Simulation summary

Calculations on MgZnGa (I4mm) with PBEsol yield a cell volume per atom of 17.6 Å^3/atom. Calculations on Ca2AuZn2 (Immm) with PBEsol yield a speed of sound (longitudinal, polycrystalline) of 3.725 km s⁻¹, an aggregate shear-wave velocity VS of 1.974 km s⁻¹ and a θD^el of 235.2 K. Calculations on Cs2Cd3Zr2S8 (P-1) with LDA (remark: doubtful: it includes the strain energy of another functional's geometry) yield an E_f of -1.14 eV atom⁻¹. Calculations on Au4Ge4BiSb3 (P3m1) with PET-OMat-S (machine-learned potential) (remark: doubtful: it relaxed to a cell whose proportions differ from the given one's by over 8%) yield a shear modulus (VRH average) of 8.70 GPa, a Young's modulus (Voigt–Reuss–Hill average) of 24.40 GPa, an elastic constant C11 of 50.45 GPa, an elastic constant C12 of 29.06 GPa, an elastic constant C13 of 42.71 GPa and an elastic constant C33 of 64.53 GPa. Calculations on Zr2N (I41/amd) (+4.5% biaxial strain in the (001) plane) with PBEsol yield a cell volume per atom of 16.8 Å^3/atom. With LDA (VWN), we obtain for Ca3Ag (P-6m2) a theoretical energy gap of 0.00 eV. Calculations on Ti6SiAs (Pm-3) with LAK yield a cell volume per atom of 16.2 Å^3/atom. Calculations on In4Au4BiSb3 (P-43m) with LDA (remark: doubtful) yield a DOS within ~0.4 eV of EF of 0.557 states/eV per atom. Calculations on Pd2Ag2Al (I4/mmm) with EAM (force field) (remark: doubtful: it relaxed to a cell whose proportions differ from the given one's by over 8%) yield a wavenumber of the lowest-lying optical phonon at the Brillouin zone centre (negative if imaginary) of 63.80 cm^-1. Calculations on half-Heusler TiPtSn with r²SCAN yield a speed of sound (longitudinal, polycrystalline) of 4.827 km s⁻¹, an aggregate shear-wave velocity VS of 2.495 km s⁻¹ and a θD^el of 307.5 K. With PBEsol, we obtain for CsLiO (P4/nmm) a theoretical energy gap of 1.75 eV. Calculations on TaNb2MoP4 (Pmm2) with HSE06 yield an E_f of -1.04 eV atom⁻¹. Calculations on Ba2ZnSeO6 (Fm-3m) (-1.2% biaxial strain in the (001) plane) with PBEsol yield a strain-induced change in total energy of 1.562 meV/atom and an average in-plane stress (tensile positive) of -1.818 GPa. With r²SCAN, we obtain for CsCdCl3 (P63/mmc) (on the lattice of FrCdCl3) an average nearest-neighbour interatomic distance of 2.866 Å and an average distance from the Cs site to its 12 nearest neighbors of 3.847 Å. Calculations on Mg6HfO8 (Fm-3m) (on the lattice of Mg6GeO8) with HSE06+BSE yield a binding energy E_bind of the lowest momentum-direct exciton of 1.138 eV, a lowest bright exciton energy of 5.799 eV and a refractive index at λ = 589 nm from the Bethe–Salpeter equation of 1.851. Calculations on Fr2K3Cl5 (C2/m) with HSE06 yield a cell volume per atom of 38.2 Å^3/atom. Calculations on MoIr2Si2 (P-3m1) with OFR2 yield a cell volume per atom of 14.7 Å^3/atom. Calculations on SrNiCuSi (P-6m2) with HSE06 yield a theoretical energy gap of 0.00 eV. Calculations on Sc2Cu3Zn (P-3m1) with HISS+SOC yield a theoretical energy gap of 0.00 eV. Calculations on Hf4SiC2S (P-6m2) with rSCAN yield an E_f of -1.21 eV atom⁻¹. With PBEsol+D3(BJ), we obtain for ordered In0.2Al0.8P0.6As0.4 (R3m) (at 4.5 GPa) a theoretical energy gap of 0.94 eV. With PET-MAD-S 1.6 (machine-learned potential), we obtain for Rb4PdPtH4 (Cmmm) a bulk elastic modulus of 18 GPa. With PET-OMAD-S (machine-learned potential), we obtain for VNb4 (R-3m) a shear modulus (VRH average) of 17.64 GPa, a Young's modulus (Voigt–Reuss–Hill average) of 50.91 GPa, an elastic constant C11 of 170.7 GPa, an elastic constant C12 of 133.1 GPa, an elastic constant C13 of 140.7 GPa and an elastic constant C33 of 162.2 GPa. With r²SCAN, we obtain for GeSi2 (Imma) (at 4 GPa) a cell volume per atom of 20.1 Å^3/atom. Calculations on YLu3Sb2S2 (Cm) with PBEsol yield a wavenumber of the lowest-lying optical phonon at the Brillouin zone centre (negative if imaginary) of 65.34 cm^-1. With HSE06, we obtain for CaIrGe2 (R-3m) a bulk elastic modulus of 88 GPa. Calculations on PdInSn (Ima2) with LDA (remark: doubtful: it includes the strain energy of another functional's geometry) yield an E_f of -0.43 eV atom⁻¹. With r²SCAN, we obtain for ordered CsNa1.5Li0.5As (Pm) an E_f of -0.54 eV atom⁻¹. Calculations on Te4As3PI4 (P3m1) (+2.4% uniaxial strain along [1-100], other dimensions held) with ωB97X yield a theoretical energy gap of 4.72 eV. With PET-OMat-S (machine-learned potential), we obtain for ordered Ca2PCl0.5I0.5 (R-3m) an E_f of -1.60 eV atom⁻¹. With rev-vdW-DF2, we obtain for KAlS2 (I-42d) an electron band mass of 0.31 m_e. Calculations on TiCu5Sb (P4/mmm) with LAK yield a cell volume per atom of 15.9 Å^3/atom.